Ba2HgO6W [R-3] by r2SCAN => net magnetic moment μ 0.00 μB per atom
N2O6Sr [Pa-3] by r²SCAN+rVV10 => net magnetic moment μ 0.00 μB per atom
Cs2Ga2As2O7 [Imm2] by r²SCAN+rVV10 => net magnetic moment μ 0.00 μB per atom
CsFO2Zr [P4/mmm] by r2SCAN => net magnetic moment μ 0.00 μB per atom
AsNbO5 [P4/n] by r2SCAN => net magnetic moment μ 0.00 μB per atom
P2Si [P-42_1m] by HSE06 => net magnetic moment μ 0.00 μB per atom
PbHgMo2S4 [P-3m1] by r2SCAN => net magnetic moment μ 0.00 μB per atom
AsIMg2 [P6_3mc] by r2SCAN => net magnetic moment μ 0.00 μB per atom
tetragonal CuZr2 by r²SCAN+rVV10 => net magnetic moment μ 0.00 μB per atom
BaIn3Sn [I4mm] by PBEsol => net magnetic moment μ 0.00 μB per atom
Ru2SbSc [Fm-3m] by r2SCAN => net magnetic moment μ 0.00 μB per atom
HfK2Lu2O6 [C2/m] by r²SCAN+rVV10 => net magnetic moment μ 0.00 μB per atom